First-principles data

Within r2SCAN+rVV10, a surface Si atom (bonded to 3 Co and 3 Si, and to Br of the adsorbate; 0.1 Å below the adsorbate-free surface's top heavy atom; one of 2 alike) beside reacted SiBr4 (split into Br2Si (on Co and Si) and 2 × Br (on Co and Si)) on CoSi₂(111) without adsorbates, its outer trilayer consisting of one Co plane between two Si planes (adsorbate coverage of 0.91 per nm²) (remark: other products may be lower) is found to have a smallest bond length d(Si–Co) of 2.21 angstrom, a longest Si–Co bond length of 2.34 angstrom, a shortest Si-Si bond distance of 2.56 angstrom, a largest bond length d(Si–Si) of 2.61 angstrom and a silicon–bromine bond distance to the adsorbate of 2.35 angstrom.